compound, system, functional, remark, result
interstitial Si near the interface of Si4O5N2 on Si(001), "4.4 Å into the amorphous Si4O5N2 from interface 1, bonded to 1 N + 1 O at charge +2, bonded to 1 H + 1 N + 1 O + 1 Si at charge 0", HSE06, one site in one model; one charge is only metastable; this method missed its lab check; includes rebonding, "vertical (Franck–Condon) transition level from charge state +2 to +1, above E_V of Si 1.27 eV; E_relax after vertical transition (+2 → +1) 1.72 eV; mass-weighted displacement ΔQ between charge states +2 and +1 17.1 amu^½ Å"
H interstitial close to the Si(001)/Al2O3 interface, "1.0 Å into the amorphous Al2O3 from interface 2, the lower (001) face of Si against Al2O3, bonded to 1 O at charge +1, bonded to 1 Si at charge -1", HSE06, one site in one model; one charge is only metastable; its rebonding leaves an atom further out short of a bond; its depth differs with its charge; this method missed its lab check; includes rebonding, "vertical (Franck–Condon) transition level from charge state 0 to -1, above E_V of Si 1.03 eV; E_relax after vertical transition (0 → -1) 1.39 eV; mass-weighted displacement ΔQ between charge states 0 and -1 9.0 amu^½ Å"